{"compound": "a-In–Ga–Zn–O with cation ratio In:Ga:Zn = 1:1:2", "system": "O vacancy holding two H (charge +1; as H2; the missing O was bonded to 2 In and 2 Zn; nearest metals In at 2.1 Å, Zn at 2.3 Å, In at 2.6 Å, Zn at 3.0 Å and Ga at 3.4 Å)", "method": "DFT-r2SCAN", "remark": "not checked against measurements; a learned potential made the glass; it may ionize in a larger cell; this form is never the stable one in HSE06", "standard deviation of the whole ESR pattern from In, Ga and H hyperfine splittings [mT]": 554.9, "standard deviation of the whole ESR pattern from In, Ga and H hyperfine splittings (without the nucleus that adds most) [mT]": 30.2, "participation ratio of the spin (as a share of a cell of about 160 atoms)": 0.035}
{"compound": "orthorhombic (Pca2_1) Hf0.5Zr0.5O2(001) ferroelectric capacitor with W(110) electrodes at zero bias", "system": "bcc tungsten constrained to the film's in-plane cell, ordered alloy 8 cationic layers thick, one domain, sharp interfaces, 1/2 surplus fluorine per outer-layer cation on the top-electrode side, polarization defined against cubic fluorite and pointing away from that side", "method": "LDA on r²SCAN+rVV10 geometries", "remark": "not checked against measurements", "out-of-plane electric field in the film (negative if it opposes the polarization) [MV/cm]": 2.2}